Simulation summary

CdZn$_2$S$_3$ (Cmc2$_1$) | DD-r²SCANH | computed band gap 3.39 eV
2H-niobium(IV) sulfide, Ga at the Nb position, 1 in 8 | r²SCAN+rVV10 (remark: doubtful: the cells may differ in a second way, such as a distortion that only some of them made, so their differences needn't come from the stated change) | density of states within about 0.4 eV of the Fermi level 0.533 states/eV per atom
GaBPSb (Cm), S at the Sb position (site 3 of 3), 1 in 6 | WC | density of states within about 0.4 eV of the Fermi level 0.154 states/eV per atom
TiSnS$_3$Se, neutral Se monovacancy (next to 2 Sn and 1 Ti) in a sheet, 36-atom cell, from the pure elements | LDA (remark: doubtful: it includes the strain energy of another functional's geometry) | formation energy 1.29 eV
GaS (gallium monosulfide) (R$\bar{3}$m), Cr at the S position, 12.5% Cr | PBEsol+SOC | net spin moment of the cell 3.999 μB | largest spin moment on one atom 3.625 μB | largest orbital moment on one atom, in size 0.020 μB
Cs2SrMnBr6 (P-3m1), (10-10) surface, 13.3 Å film | WC | electron affinity 2.73 eV
Fe$_4$PtPd (F$\bar{4}$3m), Au at the Fe position, 1 in 16 | HSE06 | substitution energy 0.84 eV
Ta$_2$MoAlN$_2$ (P2$_1$/m), neutral N monovacancy (next to 1 Mo and 5 Ta), 24-atom cell, from the pure elements | LDA (remark: doubtful: it includes the strain energy of another functional's geometry) | formation energy 3.68 eV
Mg4IrZn (I4/m) | rev-vdW-DF2 | density of states within about 0.4 eV of the Fermi level 0.431 states/eV per atom
Y$_2$PtSi$_3$ (P6/mmm), Ge at the Si position, 1 in 12 | PBEsol | density of states within about 0.4 eV of the Fermi level 0.341 states/eV per atom
Ti6CuAlGa (P-6) | r²SCAN+SOC | density of states within about 0.4 eV of the Fermi level 1.029 states/eV per atom | energy of mixing from Ti6CuGa2 and Ti6CuAl2 in the P-62m structure 0.263 meV/atom
Fr2Sb2As (Fmmm) | PBEsol (remark: doubtful: the gap is so narrow that the bands may be inverted) | mean electron effective mass 0.51 electron masses
Mg$_4$La$_2$NiAu (Amm2) | MACE-MPA-0 (machine-learned potential) | bulk modulus 52 GPa
NiBF5 (C2/c), Cl substituting for F (site 1 of 3), 1 in 20 | r²SCAN+rVV10 (remark: not the ground state; doubtful: the cell isn't fully relaxed) | substitution energy 2.10 eV
pyrochlore iridate Lu$_2$Ir$_2$O$_7$, neutral O monovacancy (next to 2 Ir), 44-atom cell | PBEsol | density of states within about 0.4 eV of the Fermi level 0.488 states/eV per atom
ZrIrGe (Pnma) | mBEEF | volume 16.4 Å³ per atom